Simulation summary

Compound, System, Functional, Remark, Length of the new Zr-Cl bond in the product [Å]
"fluorinated monoclinic ZrO2(-111), with 18.0 F per nm²", "etch step *ZrF4 + HCl(g) → *ZrF4-Cl + H (on 1 O), where Cl is shared with Zr (HCl splitting its H-Cl bond), before the step the site Zr has bonds of 1.97, 1.99 and 2.24 (to O) and 2.02, 2.07, 2.16 and 2.36 Å (to F), 1.33 nm² slab cell", r2SCAN+rVV10, "the product is barely a minimum; the surface is metastable, as it has a lower form", 2.50